Calculated properties

* Mg3PdCu (space group Cmcm): DFT (r2SCAN) density of states within about 0.4 eV of the Fermi energy 0.314 states/eV per atom
* RuCo2AlC (space group P4/mmm), Ge substituting for C, 25% Ge: DFT (r2SCAN) density of states within about 0.4 eV of the Fermi energy 0.515 states/eV per atom, DOS spin polarization near EF -17.22 %, total spin moment per cell 7.639 Bohr magnetons, maximum local spin moment 1.335 Bohr magnetons